crystal	space group	case	method	combined contribution of all hafnium atoms to the net spin magnetisation [electrons]	combined contribution of all oxygen atoms to the net spin magnetisation [electrons]	combined contribution of all rhenium atoms to the net spin magnetisation [electrons]
monoclinic HfO2	#14	rhenium on the hafnium site, charge +2, spin 1/2, about C1 symmetry	PBEsol on HSE06 geometries	0.03	0.29	0.68